When VWCr2 [No. 123] is calculated with hybrid DFT (HSE06), the density of states within about 0.4 eV of the Fermi energy is 0.487 states/eV per atom.

When Ba3Se2Po(10-10) surface [No. 164] (film thickness 12.3 Å) is calculated with DFT (PBEsol), the specific surface energy is 0.80 J/m^2.

When CaMgMo2O8 [No. 3] is calculated with DFT (r2SCAN), the energy relative to the composition-weighted average of MgMoO4 and CaMoO4 in their P2/c forms is 42.22 meV/atom.

We ran DFT (LDA) on 2H-TaS2 and found that its density of states within about 0.4 eV of the Fermi energy is 0.645 states/eV per atom.

We ran DFT (PBEsol) on Ni2Nb4S8Te3Se [No. 1] and found that its theoretical band-gap energy is 0.00 eV.

We ran HISS on neutral Ru_{Be} (site 1 of 2) in Be2Ru [No. 194] (36-atom host supercell) and found that its density of states within about 0.4 eV of the Fermi energy is 0.450 states/eV per atom.

We ran DFT (r2SCAN) on HfZr3VN5(110) surface [No. 107] (film thickness 4.5 Å) (remark: not the ground state) and found that its net spin moment is 0.21 μB/atom.

We ran EV93 on SrSb2 [P21/m] and found that its density of states within about 0.2 eV of the Fermi energy is 0.077 states/eV per atom.

When F substituting for O in Y3O [R-3c] (1 in 8) is calculated with BEEF-vdW, the density of states within about 0.4 eV of the Fermi energy is 1.097 states/eV per atom.

When Pb4CdSeS2Te2 [C2/m] is calculated with DFT (r2SCAN) (remark: doubtful), the electron effective mass is 0.22 m_0.

When neutral Vac_{O} (site 6 of 8) in Al2TaNbO8 [No. 8] (36-atom host supercell) is calculated with GW (G0W0 from r2SCAN), the theoretical width of the largest electronic gap close to EF is 2.788 eV and the theoretical HOMO-LUMO energy gap ΔEHL is 2.335 eV.

When a neutral O vacancy (2-fold site) in K2MoO3S [C2/m] (28-atom cell) is calculated with DFT (r2SCAN), the theoretical HOMO-LUMO energy gap ΔEHL is 1.273 eV.

When Fr2WBr6 [No. 225] is calculated with DFT (r2SCAN), the atomic volume is 36.2 Å³ per atom.

We ran DFT (PBEsol) on MgMnF4(001) surface [No. 15] (film thickness 3.6 Å) and found that its highest spin moment of any atom is 4.320 μB.

When Ga_{Zr} in BaZrO3 [No. 140] (1 of 6 replaced) is calculated with DFT (PBEsol) (remark: doubtful: the moment doesn't fit the electron count, so bands are partly filled on this k-mesh), the total magnetization of the cell is 0.670 μB and the highest spin moment of any atom is 0.060 μB.

When TiMnO4(001) surface [No. 13] (film thickness 7.3 Å) is calculated with hybrid DFT (HSE06) (remark: not the ground state), the electron affinity is 5.72 eV.

When BaLaPSe [No. 160] is calculated with B3PW91, the atomic volume is 31.9 Å³ per atom.

When ScTi4In5(101) surface [No. 123] (film thickness 11.9 Å) is calculated with DFT (r2SCAN) (remark: doubtful), the specific surface energy is 1.32 J/m^2.

We ran HISS on Ga3Al2P5(100) surface [No. 5] (film thickness 17.2 Å) and found that its ionization potential is 5.46 eV.

We ran BEEF-vdW on neutral In_{Ni} (site 3 of 3) in Ni5Zn4In [No. 123] (40-atom host supercell) and found that its density of states within about 0.4 eV of the Fermi energy is 0.446 states/eV per atom.

When MgNbCo2(110) surface [No. 225] (film thickness 8.4 Å) is calculated with SevenNet-0 (machine-learned potential), the specific surface energy is 1.42 J/m^2.

We ran WC on V4W3Cr(110) surface [No. 123] (film thickness 6.4 Å) (remark: doubtful: it includes the strain energy of another functional's geometry) and found that its specific surface energy is 3.39 J/m^2.

We ran r2SCAN+rVV10 on the (10-10) surface of La2CrAl3 [P63/mmc] (9.9 Å film) and found that its theoretical band-gap energy is 0.00 eV.

When La_{Y} in Y2Rh2In [No. 12] (1 of 12 replaced) is calculated with DFT (r2SCAN), the substitution energy is 0.31 eV.